monoclinic TaSn₃Se₈ [C2/m, No. 12], atomically thin sheet, 1 ML
functional: rev-vdW-DF2
remark: doubtful
electronic density of states near the Fermi level (within about 0.2 eV): 0.249 states/eV per atom

NiAgIn [P3m1], (11-20) surface, 8.9 Å film
functional: GGA-PBEsol
work function φ: 4.52 eV

CuPt-ordered Al₀.₅Ga₀.₅As, (112̄0) surface, 8.0 Å thin film
functional: HSE06@PBE
EA: 3.85 eV

orthorhombic BaSrSnTiO₆ [Pmm2, No. 25]
functional: GGA-PBE
volumetric mass density: 5.934 g/cm3
⟨d_NN⟩: 2.131 Å
lattice parameter a: 5.722 Å
lattice parameter b: 5.741 Å
lattice constant c: 4.153 Å
average bond length from Ba to its 12 closest atoms: 2.905 Å

monoclinic ordered W₀.₅Mo₀.₅Te₂ [P2₁/m, No. 11], substitutional Sb on the Te site (site 1 of 4), 6.25% Sb doping
functional: PBE+D3(BJ)
electronic density of states near the Fermi level (within about 0.4 eV): 0.326 states/eV per atom

rhombohedral GeC [R3̄m, No. 166]
functional: PET-OMat-S (machine-learned potential)
volume per atom: 12.6 Å³/atom

cubic BaSrZrGeO₆ [F4̄3m, No. 216], substitutional K on the Ba site, substituted fraction x = 1/4
functional: LDA
calculated maximum bandgap in the neighbourhood of the Fermi energy: 4.062 eV
calculated HOMO-LUMO energy gap ΔE_HL: 0.000 eV

orthorhombic BaH₂, (1 0 0) surface, 13.3 Å thin film
functional: r²SCAN
film thickness (nucleus to nucleus): 12.43 Å
minimum distance between any two atoms: 2.543 Å

ZrSSe, sheet
functional: r2SCAN+rVV10
remark: doubtful
ionisation energy: 6.13 eV

rhombohedral ScZnInO₄ [R3m, No. 160], substitutional Sn on the In site, substituted fraction x = 1/4
functional: GGA-PBEsol
lattice parameter a: 3.409 Å
lattice constant c: 26.55 Å
average nearest-neighbor distance at the 6-coordinate dopant site: 2.162 Å
relative variation of the volume per atom: 0.944 %

Pt₃Se₂S₄, atomically thin sheet
functional: GFN1-xTB (tight binding)
remark: doubtful: the cell and its end members may not have kept one structure
mixing energy relative to isostructural PtSe₂ and PtS₂ sheets: -10.31 meV atom⁻¹

corundum-type In2O3 [R-3c], (0001) surface, 7.2 Å film
functional: HSE06@PBE
EA: 4.58 eV
measured: In2O3 (Ia-3): electron affinity 4.5 eV

rhombohedral CoCuSi₄ [R3̄m, No. 166], (112̄0) surface, 7.7 Å thin film
functional: GGA-PBE
electronic density of states near the Fermi level (within about 0.2 eV): 0.312 states/eV per atom

alpha-MoGe₂, (0 0 1) surface, 8.5 Å thin film
functional: SevenNet-l3i5 (machine-learned potential)
surface formation energy: 1.86 J m-2

cubic YF₃ [Pm3̄m, No. 221]
functional: MS2
calculated band gap: 7.62 eV

zinc-blende GaP [F-43m], (110) surface, 11.7 Å film
functional: HSE06@PBE
EA: 3.90 eV
measured: electron affinity 3.45 eV (single crystal, (110) face, cleaved surface, approximate preliminary value, photoemission)

orthorhombic Au₃Bi [Pmmn, No. 59]
functional: PBE+D4
remark: doubtful: it includes the strain energy of another functional's geometry
enthalpy of formation: 0.02 eV/atom

cubic Sc₄Au₄Sn₃Ge [P4̄3m, No. 215]
functional: r²SCAN
volume per atom: 21.9 Å³/atom

trigonal Ta₂CN [P3m1, No. 156], (112̄0) surface, 9.7 Å thin film
functional: GGA-PBEsol
work function φ: 4.00 eV

Y2CH2 [P-3m1], B substituting for C, 1 in 6
functional: GGA-PBE
remark: doubtful: it includes the strain energy of another functional's geometry
ΔE_sub: 1.64 eV

cubic ordered KI₀.₇₅Cl₀.₂₅ [Pm3̄m, No. 221]
functional: GGA-PBEsol
enthalpy of formation: -1.68 eV/atom

NiSi [Pmmn], (100) surface, 9.0 Å film
functional: GGA-PBE
surface formation energy: 1.48 J m-2

AlN, (110) film, about 11 Å thick
functional: PW91
EA: 3.03 eV

γ-SnF₂
functional: PBE0@PBE
calculated maximum bandgap in the neighbourhood of the Fermi energy: 4.759 eV
calculated HOMO-LUMO energy gap ΔE_HL: 4.759 eV

NbMo5 [Cmmm], (010) surface, 4.5 Å film
functional: PET-OMAD-S (machine-learned potential)
surface formation energy: 2.75 J m-2

Cs2Y2Hg2SeS5 [Amm2]
functional: MACE-MPA-0 (machine-learned potential)
enthalpy of formation: -1.29 eV/atom

orthorhombic Li₂GeO₃ [Cmc2₁, No. 36], (1 0 0) surface, 9.7 Å thin film
functional: PBE+D3(BJ)
EA: 2.12 eV

La2Pt3AuSi4 [C2], Ge substituting for Si (site 1 of 2), 1 in 12
functional: r2SCAN+D3(BJ)
electronic density of states near the Fermi level (within about 0.4 eV): 0.376 states/eV per atom

Zn3Cd2HgS6 [P1]
functional: r²SCAN
effective mass of electrons: 0.16 m_0

monoclinic ordered Hf₀.₈Zr₀.₂Se₂ [C2/m, No. 12], atomically thin sheet, 1 ML
functional: PBE+D3(BJ)
enthalpy of formation: -1.23 eV/atom

trigonal In₂AlP₂As [P3m1, No. 156], (112̄0) surface, 4.1 Å thin film
functional: SCAN
EA: 3.63 eV

rhombohedral Pb₃CdSSe₃ [R3m, No. 160], neutral Pb-on-S antisite, 32-atom host supercell, chemical potentials taken from the elemental phases
functional: r²SCAN
defect formation energy: 3.32 eV